The initial uptake of MoOF4 after the inhibitor acetic acid (100 Pa; a full layer wherever it stays) on bare TiN(100) versus amorphous SiO2 with 4.1 OH per nm² (precursor at 10 Pa) was studied in transition-state theory on r²SCAN+rVV10 (no better than guessing on published processes) (remark: this method missed its lab check on sticking probabilities; first steps on ideal surfaces, not a film's selectivity; one patch of a glass that a learned potential made; the limits are for a further step that takes 1 s or no time; the slab has a lower form; this approach missed its lab check on selectivity; uptake on TiN(100) may be too low), where its lower bound on log10 of the TiN(100):SiO2 uptake-rate ratio at 250 °C equals -4.8 and its upper bound on log10(r_TiN(100)/r_SiO2) at 250 °C equals 11.1.